First-principles data

- free-standing (-101) slab of monoclinic (P21/c) Hf$_{0.5}$Zr$_{0.5}$O$_2$ with 8 cation layers, alternately stacked Hf and Zr planes, 2 F replacing one O at a coverage of 2 substitution(s) per 35 Å² cell on each face: r²SCAN+rVV10 (remark: the same calculation in HSE06 missed its lab check; the k-mesh can miss a band edge) mean bulk-based ionization potential (IP) of the top and bottom surfaces 9.21 eV
- a-InGaZnO$_4$ at a low density of 4.75 g/cm³, O atom (bonded to 1 Ga and 2 Zn; 3.71 Å from the defect) at interstitial H (charge +1; as a hydroxyl; nearest metals Ga at 2.4 Å, Zn at 2.5 Å, Zn at 2.7 Å, Zn at 2.7 Å and Zn at 3.2 Å): HSE06 on r²SCAN geometries (remark: such values missed their lab check; a learned potential made the glass) C_Q (e²qQ/h) of ¹⁷O 5.69 MHz
- free-standing (011) slab of polar orthorhombic (Pca21) ZrO$_2$ with 8 cation layers, c-axis polarization, 1 HF added to each side of the slab, in-plane cell area 38 Å²: r²SCAN on r²SCAN+rVV10 geometries (remark: not checked against measurements; it may have no barrier to the lower form; sensitive to the arrangement of H; only metastable) difference in vacuum energy level, positively poled face minus negatively poled face -1.80 eV
- α-alumina (R-3c), W$_\text{Al}$ defect, charge state +3, free-carrier scattering neglected, defect concentration 1 × 10²⁰ cm⁻³: r²SCAN + T-matrix and Boltzmann transport (remark: this method missed its lab check on dopants that give free carriers; the defect's scattering is probably a little low) mean phonon scattering rate at 2 THz due solely to defect-induced IFC changes 1.3 ns⁻¹, mean phonon scattering rate at 3 THz due solely to defect-induced IFC changes 7.9 ns⁻¹, mean phonon scattering rate at 4 THz due solely to defect-induced IFC changes 32 ns⁻¹, mean phonon scattering rate at 6 THz due solely to defect-induced IFC changes 230 ns⁻¹, mean phonon scattering rate at 8 THz due solely to defect-induced IFC changes 210 ns⁻¹, mean phonon scattering rate at 12 THz due solely to defect-induced IFC changes 190 ns⁻¹